Computed values

Al4SnSiSe2 (space group I-4); r2SCAN meta-GGA; orientationally averaged electronic relative permittivity ε_r,∞: 10.00; n_avg (long-wavelength limit, mean over directions): 3.162
Si7C (space group Pm), on the lattice of Ge7C; HSE06 hybrid DFT; lowest Γ-point phonon frequency excluding acoustic modes (imaginary reported as negative): 124.8 cm-1
Ca2PtAuP2 (space group P-6m2), +1.5% biaxial strain in the (001) plane; GGA-PBEsol; lowest Γ-point phonon frequency excluding acoustic modes (imaginary reported as negative): 51.83 cm-1
Cd1 O3 Sr2 (space group Imm2); WC; computed direct band gap: 1.786 eV